First-principles data

Hf3Rh2CuGaAl2 (Amm2) was studied in r²SCAN, where its electric field gradient Vzz at Ga equals -5.15 ×10²¹ V/m², its η of the EFG at Ga equals 0.94, its abs(CQ) for Ga equals 21.3 MHz, its highest-frequency Ga NQR line equals 12.1 MHz, its electric field gradient Vzz at Al equals -1.68 ×10²¹ V/m² and its η of the EFG at Al equals 0.94.
BaSr2Mn2Si4O14 (C2) was studied in r2SCAN+U, where its theoretical band gap equals 2.08 eV.
Within r²SCAN, Ca2MnIr3Ge4 (P-4m2) is found to have a Ca 3d projected DOS at the Fermi level (states/eV per Ca atom) of 0.37, a Mn 3d projected DOS at the Fermi level (states/eV per Mn atom) of 0.68, an Ir 5d projected DOS at the Fermi level (states/eV per Ir atom) of 0.61, a Ge 4s projected DOS at the Fermi level (states/eV per Ge atom) of 0.037 and a Ge 4p projected DOS at the Fermi level (states/eV per Ge atom) of 0.42.
Within HSE06, C11H18O3S2 (P21) is found to have a theoretical band gap of 5.12 eV.
Ni2PtGa (P4/mmm) was studied in r²SCAN, where its per-atom electron population of the occupied Ga(4p) states equals 2.4 and its Ga 4p-band center vs. EF (occupied states) equals -4.57 eV.
anti-Ruddlesden-Popper Sr4Sb2O (I4/mmm) was studied in r2SCAN+rVV10, where its electron density-of-states effective mass equals 0.31 m₀, its NC (300 K) equals 4.3e+18 per cm³, its energy offset of the second conduction band from the first equals 0.46 eV, its hole mass equals 0.50 m₀, its mh* (DOS) equals 1.0 m₀ and its Nv at 300 K equals 2.6e+19 per cm³.
TlAc(BO3)2 (C2/c) was studied in r2SCAN shifted to the HSE06 gap, where its n (λ = 589 nm, E at 13° to c) equals 1.88, its refractive index at 589 nm for light polarized along b equals 1.99 and its n (λ = 589 nm, E at 30° to a) equals 2.02.
Within HSE06, PbLa3VO8 (Cmcm) is found to have a theoretical band gap of 3.90 eV.
Si(NH3)2F4 (P21/c) was studied in r2SCAN+rVV10, where its theoretical band gap equals 7.47 eV.
Within r²SCAN, Ca3Au2Zn (P4/mmm) is found to have a per-atom electron population of the occupied Au(5d) states of 9.9, an Au 5d-band center vs. EF (occupied states) of -4.69 eV, a per-atom electron population of the occupied Zn(3d) states of 10 and a Zn 3d-band center vs. EF (occupied states) of -7.22 eV.
Within r²SCAN, ZrVCo (Imma) is found to have a per-atom electron population of the occupied Zr(4d) states of 3.2, a Zr 4d-band center vs. EF (occupied states) of -2.02 eV, a per-atom electron population of the occupied V(3d) states of 4.0, a V 3d-band center vs. EF (occupied states) of -1.67 eV, a per-atom electron population of the occupied Co(3d) states of 7.8 and a Co 3d-band center vs. EF (occupied states) of -2.09 eV.
Within r²SCAN, Ni2AuSn (Fm-3m) is found to have a bulk modulus B0 of 167 GPa.